Computed values

Hf<sub>2</sub>Sn<sub>2</sub>PtSe<sub>10</sub> (P3m1, #156) | SCAN (remark: doubtful: it includes the strain energy of another functional's geometry) | enthalpy of formation -0.8 eV per atom
Cu3Au-type AuAg<sub>3</sub> | PBEsol | V/N 17 Å^3/atom